crystal & space group & functional & result \\
\hline
ordered TlIn0.5Ga0.5Se2 & I-4 & r2SCAN shifted to the HSE06 gap+SOC & long-wavelength refractive index 2.83; ε∞ 8.01; refractive index n (λ = 589 nm) 3.29; birefringence in the long-wavelength limit 0.418; Δn(589 nm) 0.596; direct optical absorption onset E_onset at 1 μm⁻¹ 2.35 eV \\
Ba3Mg2 & P4/mmm & DFT-r2SCAN & G-modulus 9.1 GPa; elastic modulus 22.2 GPa; Poisson's ratio (μ) 0.22; density 3.24 g/cc; modulus of hydrostatic compression 13.2 GPa; universal anisotropy factor AU 0.73 \\
Eu3Bi4S9 (europium bismuth sulfide) & Pnma & r2SCAN+rVV10 & europium 5d occupation number per atom 1.3; europium 4f occupation number per atom 6.8; centroid of the occupied Eu 4f PDOS (EF = 0) -0.14 eV; bismuth 6s occupation number per atom 1.9; centroid of the occupied Bi 6s PDOS (EF = 0) -11.61 eV; bismuth 6p occupation number per atom 2.3 \\
Cs-Mg-Pb compound Cs2Mg5Pb3 & I4/mmm & DFT-r2SCAN & calculated bandgap 0.00 eV \\
C11H10N2O3 & P21/m & r2SCAN+rVV10 & effective mass of holes in the b direction 25 mₑ; hole effective mass at 29° from the normal to the bc plane 30 mₑ \\
Tl3(SeH)4 & P-1 & r2SCAN+rVV10 & L* 60; CIELAB a* 10; color parameter b* 9; colour coordinate C* (CIELAB) 14 \\
K3Sm2SbTe6 & C2/m & r2SCAN+rVV10 & mh at 3° to [100] 0.93 mₑ; effective mass of holes in the b direction 1.0 mₑ; hole effective mass mh* at 3° from the (001) normal 10 mₑ \\
TiNbSe4 (titanium niobium selenide) & P2/m & r2SCAN+rVV10 & elastic modulus c44 6.1 GPa; elastic modulus c55 5.6 GPa; elastic modulus c66 47.9 GPa; elastic modulus c15 0.5 GPa; elastic modulus c25 -0.7 GPa; elastic modulus c35 0.3 GPa \\